Calculated properties

rhombohedral RbK3ZnP2 [R3m, No. 160] by PET-MAD-S 1.6 (machine-learned potential) → average volume per atom 35 Å^3/atom
Al$_4$AsPSb$_2$ [#5] by PBEsol → average volume per atom 25 Å^3/atom
Ta$_4$Pt$_4$SiGe$_3$ [#8] by r²SCAN+SOC → average volume per atom 16 Å^3/atom
EuCu2Al [C2/m] by r²SCAN → average volume per atom 20 Å^3/atom
Cs$_2$KRhCl$_6$ [#225] by LDA → average volume per atom 27 Å^3/atom
TiCoNi2Si2 [P21/m] by PET-OMat-S (machine-learned potential) → average volume per atom 12 Å^3/atom
Pt$_7$Cu$_4$ [#2] by MEAM (force field) → average volume per atom 14 Å^3/atom
Al$_3$In$_2$As$_2$Sb$_3$ [#8] by PET-MAD-S 1.6+D3(BJ) (machine-learned potential) → average volume per atom 28 Å^3/atom